Within transition-state theory on r²SCAN+rVV10 (no better than guessing on published processes), the initial uptake of tricarbonyl(trimethylenemethane)ruthenium with no inhibitor on pristine Pt(111) compared to a-SiO$_{2}$ with a surface OH density of 4.1 per nm² (precursor at 10 Pa) (remark: this method missed its lab check on sticking probabilities; first steps on ideal surfaces, not a film's selectivity; one patch of a glass that a learned potential made; the reference surface relaxed to a lower form; the slab has a lower form; this approach missed its lab check on selectivity; uptake on Pt(111) may be too high) is found to have a decadic logarithm of the uptake rate ratio r(Pt(111))/r(SiO$_{2}$) at 150 °C of 7.6.